Computed values

tetragonal Fe2OCl4·4H2O (space group P-42m, tetragonal) by r2SCAN+U+rVV10 -> largest site-resolved magnetic moment 3.64 μ_B, saturation magnetization 0.00 T, E(lowest non-FM order) − E(FM) -189 meV per magnetic atom
monoclinic Ho2 S2 Se1 (space group C2, monoclinic) by r2SCAN+rVV10 -> mass per unit volume 6.11 g/cm³, energy relative to competing phases 34 meV/atom
rhombohedral Lu2 Ni9 Zn8 (space group R-3m, rhombohedral) by DFT (r2SCAN) -> mean atomic volume 13.3 Å³/atom
rhombohedral Bi2 Ca1 S2 Te2 (space group R-3m, rhombohedral) by rev-vdW-DF2 -> computed direct gap Eg^dir 0.70 eV
monoclinic F1 Li4 O4 P1 (space group P21, monoclinic) by DFT (r2SCAN) -> mass per unit volume 2.44 g/cm³, energy relative to competing phases 4 meV/atom, cohesive energy 4.89 eV per atom
GdRhC2 (space group Amm2) by DFT (r2SCAN) -> mass per unit volume 8.64 g/cm³, cohesive energy 6.57 eV per atom, N(EF) 0.17 per eV per atom
tetragonal RbOH·2H2O (space group P4mm, tetragonal), compare: elements by DFT-PBEsol -> V0 (PBEsol) 9.79 Å³/atom, PBEsol formation energy -1.244 eV per atom [measured: RbOH(H2O)2 (phase not stated): formation enthalpy -251.73 kcal/mol (single crystal, 298 K)]
hexagonal Al1 Co3 U2 (space group P63/mmc, hexagonal) by DFT-PBE -> mass per unit volume 12.89 g/cm³, energy relative to competing phases 45 meV/atom, cohesive energy 5.50 eV per atom, N(EF) 1.60 per eV per atom [measured: density 12.97 g/cm³ (MgZn2 type, X-ray density)]